{"compound": "amorphous indium-zinc oxide (1:1 In:Zn)", "system": "Zn atom (bonded to 4 O; 3.81 Å from the defect) at an O vacancy (charge +2; the missing O was bonded to 4 In; nearest metals In at 2.6 Å, In at 2.7 Å, In at 2.7 Å, In at 2.8 Å and Zn at 3.4 Å)", "method": "HSE06 on r²SCAN geometries", "remark": "such values missed their lab check; a learned potential made the glass; includes a lasting rearrangement of the glass", "⁶⁷Zn quadrupolar coupling constant C_Q [MHz]": -24.4}
{"compound": "low-density a-InGaZnO4 (ρ = 5.24 g/cm³)", "system": "Zn atom (bonded to 4 O; 2.74 Å from the defect) at interstitial H (charge +1; as a hydroxyl; nearest metals Zn at 2.4 Å, Zn at 2.4 Å, Zn at 2.7 Å, In at 2.8 Å and Ga at 2.9 Å)", "method": "HSE06 on r²SCAN geometries", "remark": "such values missed their lab check; a learned potential made the glass; includes a lasting rearrangement of the glass", "⁶⁷Zn quadrupolar coupling constant C_Q [MHz]": -23.1}
{"compound": "amorphous In-Ga-Zn oxide (In:Ga:Zn = 1:3:6)", "system": "Zn atom (bonded to 4 O; 3.05 Å from the defect) at interstitial H (charge -1; as H on metal; nearest metals Zn at 1.7 Å, Zn at 1.7 Å, Zn at 3.1 Å, Zn at 3.1 Å and Zn at 3.3 Å)", "method": "HSE06 on r²SCAN geometries", "remark": "such values missed their lab check; a learned potential made the glass; usually not the lowest form at this charge", "⁶⁷Zn quadrupolar coupling constant C_Q [MHz]": 20.1}
{"compound": "amorphous mixed oxide of indium, gallium and zinc in the atomic proportions 1:4:1", "system": "Zn atom (bonded to 4 O; 3.01 Å from the defect) at an O vacancy holding one H (charge -1; as H on metal; the missing O was bonded to 1 In, 1 Ga and 1 Zn; nearest metals Zn at 2.2 Å, Ga at 2.2 Å, In at 2.5 Å, Ga at 2.8 Å and Zn at 3.1 Å)", "method": "r²SCAN", "remark": "such values missed their lab check; a learned potential made the glass; it may ionize in a larger cell; metals trap two of the electrons, and in HSE06 such forms are almost never as stable as charge +1", "⁶⁷Zn quadrupolar coupling constant C_Q [MHz]": 10.2, "η (EFG)": 0.34}
{"compound": "amorphous In-Zn oxide (In:Zn = 1:5)", "system": "Zn atom (bonded to 4 O at 1.91 to 2.06 Å), defect-free, quenched sample 5", "method": "r²SCAN with semicore states", "remark": "such values missed their lab check; a learned potential made the glass", "⁶⁷Zn quadrupolar coupling constant C_Q [MHz]": 16.3}
{"compound": "amorphous indium-zinc oxide (1:2 In:Zn)", "system": "Zn atom (bonded to 4 O; to 5 O without the defect; 2.68 Å from the defect) at an O vacancy holding one H (charge +1; as H on metal; the missing O was bonded to 3 In and 2 Zn; nearest metals Zn at 1.9 Å, In at 2.1 Å, In at 2.5 Å, In at 2.7 Å and Zn at 2.7 Å)", "method": "HSE06 on r²SCAN geometries", "remark": "such values missed their lab check; a learned potential made the glass", "⁶⁷Zn quadrupolar coupling constant C_Q [MHz]": 10.1}
{"compound": "amorphous gallium-zinc oxide (1:2 Ga:Zn)", "system": "Zn atom (bonded to 5 O; 3.88 Å from the defect) at an O vacancy with one H 2.8 Å away (charge -1; as H on metal; the missing O was bonded to 3 Ga; the metals nearest to the vacant site are Ga at 1.5 Å, Ga at 1.6 Å, Ga at 2.5 Å, Zn at 3.3 Å and Zn at 3.7 Å)", "method": "r²SCAN", "remark": "such values missed their lab check; a learned potential made the glass; metals trap two of the electrons, and in HSE06 such forms are almost never as stable as charge +1", "⁶⁷Zn quadrupolar coupling constant C_Q [MHz]": 33.6, "η (EFG)": 0.43}
{"compound": "amorphous mixed oxide of indium, gallium and zinc in the atomic proportions 4:1:1", "system": "Zn atom (bonded to 5 O at 1.96 to 2.34 Å), sample 6, generated by quenching, no defect introduced", "method": "r²SCAN with semicore states", "remark": "such values missed their lab check; a learned potential made the glass", "⁶⁷Zn quadrupolar coupling constant C_Q [MHz]": -14.5}
{"compound": "amorphous mixed oxide of indium, gallium and zinc in the atomic proportions 2:1:1", "system": "Zn atom (bonded to 4 O at 1.90 to 2.07 Å), sample 8, generated by quenching, no defect introduced", "method": "LAK on r²SCAN geometries", "remark": "such values missed their lab check; a learned potential made the glass", "⁶⁷Zn quadrupolar coupling constant C_Q [MHz]": 21.1}
{"compound": "amorphous indium-zinc oxide (2:1 In:Zn)", "system": "Zn atom (bonded to 4 O; 3.94 Å from the defect) at an O vacancy holding one H (charge +1; as H on metal; the missing O was bonded to 3 In and 1 Zn; nearest metals In at 2.3 Å, In at 2.4 Å, In at 2.4 Å, Zn at 2.7 Å and In at 2.9 Å)", "method": "HSE06 on r²SCAN geometries", "remark": "such values missed their lab check; a learned potential made the glass; the structure isn't a minimum in HSE06; includes a lasting rearrangement of the glass", "⁶⁷Zn quadrupolar coupling constant C_Q [MHz]": 45.4}
{"compound": "amorphous gallium-zinc oxide (1:5 Ga:Zn)", "system": "Zn atom (bonded to 4 O; 2.49 Å from the defect) at interstitial H (charge +1; as a hydroxyl; nearest metals Zn at 2.4 Å, Zn at 2.5 Å, Zn at 2.5 Å, Zn at 2.6 Å and Zn at 2.6 Å)", "method": "LAK on r²SCAN geometries", "remark": "such values missed their lab check; a learned potential made the glass; the sign means little, as η is near 1", "⁶⁷Zn quadrupolar coupling constant C_Q [MHz]": -11.5}
{"compound": "amorphous mixed oxide of indium, gallium and zinc in the atomic proportions 3:2:1", "system": "Zn atom (bonded to 4 O and 1 H; to 5 O without the defect; 1.88 Å from the defect) at an O vacancy with one H 3.5 Å away (charge -1; as H on metal; the missing O was bonded to 1 Ga and 3 Zn; the metals nearest to the vacant site are Zn at 1.5 Å, Ga at 1.7 Å, Zn at 2.0 Å, In at 3.3 Å and Ga at 3.5 Å)", "method": "HSE06 on r²SCAN geometries", "remark": "such values missed their lab check; a learned potential made the glass; metals trap two of the electrons, and in HSE06 such forms are almost never as stable as charge +1", "⁶⁷Zn quadrupolar coupling constant C_Q [MHz]": -14.3}
{"compound": "amorphous indium-zinc oxide (1:3 In:Zn)", "system": "Zn atom (bonded to 4 O; 3.55 Å from the defect) at an O vacancy holding one H (charge +1; as H on metal; the missing O was bonded to 2 In and 2 Zn; nearest metals Zn at 1.9 Å, Zn at 2.2 Å, In at 2.4 Å, In at 2.4 Å and Zn at 3.1 Å)", "method": "LAK on r²SCAN geometries", "remark": "such values missed their lab check; a learned potential made the glass", "⁶⁷Zn quadrupolar coupling constant C_Q [MHz]": 12.3}
{"compound": "amorphous mixed oxide of indium, gallium and zinc in the atomic proportions 1:1:2", "system": "Zn atom (bonded to 4 O at 1.90 to 2.04 Å), sample 8, generated by quenching, no defect introduced", "method": "r²SCAN with semicore states", "remark": "such values missed their lab check; a learned potential made the glass", "⁶⁷Zn quadrupolar coupling constant C_Q [MHz]": -22.6}
{"compound": "amorphous gallium-zinc oxide (1:1 Ga:Zn)", "system": "Zn atom (bonded to 4 O and 1 H; to 4 O without the defect; 1.82 Å from the defect) at interstitial H (charge -1; as H on metal; nearest metals Zn at 1.7 Å, Zn at 1.8 Å, Ga at 3.0 Å, Ga at 3.1 Å and Ga at 3.1 Å)", "method": "LAK on r²SCAN geometries", "remark": "such values missed their lab check; a learned potential made the glass; usually not the lowest form at this charge; the sign means little, as η is near 1", "⁶⁷Zn quadrupolar coupling constant C_Q [MHz]": 23.9}
{"compound": "amorphous mixed oxide of indium, gallium and zinc in the atomic proportions 3:1:2", "system": "Zn atom (bonded to 4 O; 3.64 Å from the defect) at an O vacancy (charge +2; the missing O was bonded to 2 In, 1 Ga and 1 Zn; nearest metals In at 2.0 Å, Ga at 2.1 Å, In at 2.6 Å, Zn at 2.8 Å and Zn at 3.2 Å)", "method": "HSE06 on r²SCAN geometries", "remark": "such values missed their lab check; a learned potential made the glass; includes a lasting rearrangement of the glass; the sign means little, as η is near 1", "⁶⁷Zn quadrupolar coupling constant C_Q [MHz]": -28.0}
{"compound": "amorphous gallium-zinc oxide (2:1 Ga:Zn)", "system": "Zn atom (bonded to 4 O; 3.49 Å from the defect) at an O vacancy with one H 4.1 Å away (charge -1; as H on metal; the missing O was bonded to 2 Ga and 1 Zn; the metals nearest to the vacant site are Zn at 1.3 Å, Ga at 1.4 Å, Ga at 2.5 Å, Ga at 3.3 Å and Ga at 3.7 Å)", "method": "r²SCAN", "remark": "such values missed their lab check; a learned potential made the glass; metals trap two of the electrons; includes a lasting rearrangement of the glass", "⁶⁷Zn quadrupolar coupling constant C_Q [MHz]": 25.1, "η (EFG)": 0.14}
{"compound": "amorphous mixed oxide of indium, gallium and zinc in the atomic proportions 2:1:2", "system": "Zn atom (bonded to 4 O; 3.48 Å from the defect) at an O vacancy holding one H (charge -1; as H on metal; the missing O was bonded to 2 In and 2 Zn; nearest metals In at 2.0 Å, Zn at 2.0 Å, In at 2.1 Å, Zn at 2.3 Å and Ga at 3.4 Å)", "method": "LAK on r²SCAN geometries", "remark": "such values missed their lab check; a learned potential made the glass; it may ionize in a larger cell; metals trap two of the electrons, and in HSE06 such forms are almost never as stable as charge +1", "⁶⁷Zn quadrupolar coupling constant C_Q [MHz]": 18.0}
{"compound": "amorphous Ga-Zn oxide (Ga:Zn = 5:1)", "system": "Zn atom (bonded to 3 O at 1.88 to 1.92 Å), defect-free, quenched sample 4", "method": "LAK on r²SCAN geometries", "remark": "such values missed their lab check; a learned potential made the glass", "⁶⁷Zn quadrupolar coupling constant C_Q [MHz]": 50.3}
{"compound": "amorphous mixed oxide of indium, gallium and zinc in the atomic proportions 1:3:2", "system": "Zn atom (bonded to 5 O and 1 H; to 5 O without the defect; 2.07 Å from the defect) at an O vacancy holding two H (charge +2; as one H on metal and a hydroxyl; the missing O was bonded to 2 Ga and 2 Zn; nearest metals Zn at 1.5 Å, Ga at 1.9 Å, Zn at 2.2 Å, Ga at 2.3 Å and Ga at 3.3 Å)", "method": "LAK on r²SCAN geometries", "remark": "such values missed their lab check; a learned potential made the glass", "⁶⁷Zn quadrupolar coupling constant C_Q [MHz]": 19.2}
{"compound": "amorphous indium-zinc oxide (5:1 In:Zn)", "system": "Zn atom (bonded to 4 O; 2.36 Å from the defect) at interstitial H (charge +1; as a hydroxyl; nearest metals Zn at 2.4 Å, In at 2.6 Å, In at 2.7 Å, In at 3.0 Å and In at 3.1 Å)", "method": "HSE06 on r²SCAN geometries", "remark": "such values missed their lab check; a learned potential made the glass", "⁶⁷Zn quadrupolar coupling constant C_Q [MHz]": -16.1}
{"compound": "amorphous In-Ga-Zn oxide (In:Ga:Zn = 3:1:1)", "system": "Zn atom (with a share of the trapped electrons; neighbours O at 1.94, 2.10 and 2.41 Å; nearest metal Ga at 2.43 Å; 2.78 Å from the defect) at interstitial H (charge -1; as a hydroxyl; nearest metals In at 2.6 Å, Zn at 2.8 Å, In at 2.8 Å, In at 2.9 Å and In at 3.0 Å)", "method": "r²SCAN", "remark": "such values missed their lab check; a learned potential made the glass; it may ionize in a larger cell; metals trap two of the electrons, and in HSE06 such forms are almost never as stable as charge +1; includes a lasting rearrangement of the glass", "⁶⁷Zn quadrupolar coupling constant C_Q [MHz]": -29.7, "η (EFG)": 0.76}
{"compound": "amorphous mixed oxide of indium, gallium and zinc in the atomic proportions 2:1:3", "system": "Zn atom (bonded to 4 O; 2.49 Å from the defect) at interstitial H (charge -1; as H on metal; nearest metals Zn at 1.7 Å, Zn at 1.9 Å, Zn at 2.5 Å, Zn at 2.8 Å and Zn at 3.1 Å)", "method": "LAK on r²SCAN geometries", "remark": "such values missed their lab check; a learned potential made the glass; usually not the lowest form at this charge; includes a lasting rearrangement of the glass", "⁶⁷Zn quadrupolar coupling constant C_Q [MHz]": -16.0}
{"compound": "amorphous mixed oxide of indium, gallium and zinc in the atomic proportions 1:2:1", "system": "Zn atom (bonded to 4 O; 2.59 Å from the defect) at interstitial H (charge -1; as a hydroxyl; nearest metals Ga at 2.4 Å, Zn at 2.6 Å, In at 3.0 Å, Ga at 3.1 Å and Ga at 3.5 Å)", "method": "LAK on r²SCAN geometries", "remark": "such values missed their lab check; a learned potential made the glass; it may ionize in a larger cell; metals trap two of the electrons, and in HSE06 such forms are almost never as stable as charge +1", "⁶⁷Zn quadrupolar coupling constant C_Q [MHz]": -27.5}